| crystal | space group | theory | result |
|---|---|---|---|
| tetragonal Cu2BaO4 | I41/a | MACE-MPA-0 (machine-learned potential) | formation energy per atom -1.37 eV per atom |
| ZnHgSSe | P3m1 | evGW0@r²SCAN | computed bandgap energy 1.20 eV |